Calculated properties

MoCl<sub>5</sub> adsorbed on the clean Ti(0001) surface, 0.84 intact molecules per nm² by rev-vdW-DF2 (remark: the program warned about an electronic state; at best metastable, as a reacted form is lower in r2SCAN+rVV10) → shortest bond from adsorbate Mo to surface Ti 2.55 Å